DFT results

Crystal  Case  Method  Remark  Standard electrode potential vs SHE [V]
the aqueous half-reaction [Cu(C7H4O3)(H2O)4] + e⁻ ⇌ [Cu(C7H5O3)(OH)]⁻ + 3 H2O  ligand, in any protonation state: salicylate  ωB97M-V/C-PCM//B3LYP-D4 with no outer waters and a literature proton hydration energy  the same calculation in ωB97M-V/SMD missed its lab check  0.34
aqueous half-reaction [GeCl2(OH)2(H2O)] + 2 e⁻ ⇌ [GeCl2(OH)2]²⁻ + H2O  -  PBE0-D3(BJ)/SMD//B3LYP-D4 with no outer waters and a literature proton hydration energy  the same calculation in ωB97M-V/SMD missed its lab check; the method's mean absolute error on like measurements is 0.38 V  -0.47